Simulation summary

[GGA-PBEsol] SbB2P3 (space group P3m1), on the lattice of GaB2P3: theoretical VBM–CBM gap = 0.00 eV
[GGA-PBEsol] CsGeBrCl₂ (space group P4/mmm): CBM effective mass = 0.07 m0